Computed values

diamond-cubic germanium [Fd3̄m, no. 227], selenium at a substitutional site, expt. lattice, Q = 0
functional: r2SCAN
mean QTAIM charge q(Ge) of 4 atoms 2.6 Å from the centre of the defect: 0.11 e
mean QTAIM charge q(Ge) of 11 atoms 4.0 Å from the centre of the defect: 0.00 e
atoms-in-molecules (AIM) charge of one germanium atom 4.7 Å from the defect's center: 0.01 e